| Crystal | Space group | Case | Theory | Band gap of the bands used, in HSE06 with spin-orbit coupling [eV] |
|---|---|---|---|---|
| InMg₂AgS₄ | Pmn2₁, orthorhombic | temperature: 300, bands: hse06, carriers: holes, doping: 19 | r2SCAN's bands fitted to HSE06's (with spin-orbit coupling) | 2.87 |